First-principles data

According to HSE06, lanthanum molybdenum oxide (La6MoO12) (R-3) (biaxially strained by +0.75% in the (10-10) plane) has a computed electronic band gap of 3.74 eV.
According to PBEsol, calcium niobium oxide (CaNb2O6) (C2/m) has a compression modulus of 101 GPa.
At the HSE06 level, InLuB2O6 (R-3) shows a computed electronic band gap of 5.70 eV.
According to MACE-MPA-0 (machine-learned potential), BaSrCu2Ga2 intermetallic (P-3m1) has a formation energy of -0.25 eV atom⁻¹.
At the SevenNet-l3i5 (machine-learned potential) level, V3Ag intermetallic (Cmmm) shows a modulus of rigidity (Hill average) of 39.15 GPa, a Hill Young's modulus E_H of 107.6 GPa, a Poisson's ratio (Hill) of 0.374, a polycrystalline P-wave velocity of 5.172 km/s, a v_t (polycrystal) of 2.319 km/s and a Debye temperature from elastic wave velocities of 316.7 K.
At the HSE06 level, Zr2AuC (P63/mmc) shows a computed electronic band gap of 0.00 eV.
According to PBEsol, Au2In2SnSb (P-4m2) has an intrinsic resistivity at 300 K of 20.3 μΩ-cm.
According to r2SCAN, zirconium gallium antimonide (Zr2GaSb3) (P-4m2) has a density of electronic states g(E) within roughly 0.2 eV on either side of the Fermi level of 0.334 states/eV per atom, a direction-averaged Drude plasma frequency of 3.871 eV, an intraband plasma energy for polarisation parallel to the basal plane of 4.579 eV, a ħω_p,c of 1.738 eV, a mean ρ_0 × λ over crystal directions of 22.36 10⁻¹⁶ Ω m² and a ρλ perpendicular to the c-axis of 16.11 10⁻¹⁶ Ω m².
At the r2SCAN level, Cu2MgSiTe4 (I-42m) shows a modulus of rigidity (Hill average) of 22.79 GPa, a Hill Young's modulus E_H of 60.70 GPa, a stiffness matrix element C11 of 85.73 GPa, a stiffness matrix element C12 of 56.37 GPa and a stiffness matrix element C13 of 48.97 GPa.
According to N12, IrPt4 intermetallic (I4/m) has a density of electronic states g(E) within roughly 0.2 eV on either side of the Fermi level of 1.619 states/eV per atom.
According to Stillinger-Weber (force field), Cd5SSe3Te (R3m) has a modulus of rigidity (Hill average) of 28.91 GPa, a Hill Young's modulus E_H of 73.05 GPa, a stiffness matrix element C11 of 90.44 GPa, a stiffness matrix element C12 of 31.88 GPa, a stiffness matrix element C13 of 29.98 GPa and a stiffness matrix element C33 of 98.57 GPa.
At the r2SCAN level, Ta5Mo3 intermetallic (Pmm2) shows a D_calc of 14.56 g/cc, a nearest-neighbor distance averaged over all atoms of 2.772 Å, a lattice constant a of 3.215 Å, a lattice parameter b of 6.458 Å, a c-axis lattice parameter of 6.550 Å and an average Ta-site bond length (first coordination sphere) of 2.998 Å.